transition-state theory on PBE0-D3(BJ) on r²SCAN+rVV10 geometries predicts that one CO2 molecule in amorphous TiSi2O6 (remark: not checked against measurements; a learned potential made the glass; may hold only below about 10^3 Pa; for the intact gas, which may also react with the glass; uncertain by an order of magnitude or more; a real film may be far more permeable; in some cells counted from a lower form of the glass) has a decadic logarithm of the gas permeability coefficient in mol/(m s Pa), low-concentration limit, 25 °C, median of 5 model cells of -34.5.